Formula & Space group & Case & Theory & Ionization energy [eV] \\
\hline
Zn2SnGeAs4 & I-4 & (100) surface, 5.7 Å film & r2SCAN+D3(BJ) & 5.1 \\
orthorhombic InGaSb₂ (110) & #26 & 11.6 Å slab & HISS & 5.1 \\